Simulation summary

- Ca6Pt2Au in P-31m, lattice fixed to that of Sr6Pt2Au: PBEsol+SOC density of states within about 0.2 eV of the Fermi energy 0.609 states/eV per atom